Computed values

glassy phosphosilicate network of composition Si32P4O74 with 0.125 P atoms per Si, one Cl2 molecule, guest at the saddle point, in the migration bottleneck of one glass model, centred 1.71 Å from the nearest atom before gas insertion, tightest contact Cl to O 2.73 Å / r2SCAN+rVV10 (remark: the glass is a bond-switching model; the gas only turns or shifts at the saddle) / molecular Bader charge -0.01 e / bond length of the molecule 1.969 angstrom / maximum host-atom displacement 1.26 angstrom / glass-network distortion energy ΔE_dist 1.25 eV
amorphous sp²-bonded BN, one HCl molecule, at one cell's lowest site, centred 3.07 Å from the nearest atom of the undisturbed glass, closest contact H to N 1.77 Å, at rest / r2SCAN+rVV10 (remark: the glass is a bond-switching model; for the intact gas, which may also react with the glass) / molecular Bader charge -0.08 e / bond length of the molecule 1.356 angstrom / maximum host-atom displacement 0.13 angstrom / glass-network distortion energy ΔE_dist 0.11 eV